| Formula | Space group | Theory | net magnetic moment μ [Bohr magnetons per atom] |
|---|---|---|---|
| Cu$_{2}$F$_{5}$ (copper fluoride) | C2/c | r2SCAN+rVV10 | 0.00 |